r2SCAN predicts that aluminum antimonide (F4̄3m, no. 216) (pure shear stress on the (111) plane in the [1̄1̄2] direction) has a shortest Al-Sb distance (among the unstrained crystal's neighbours, at the highest stress) of 2.61 Å and a longest Al-Sb distance (among the unstrained crystal's neighbours, at the highest stress) of 2.80 Å.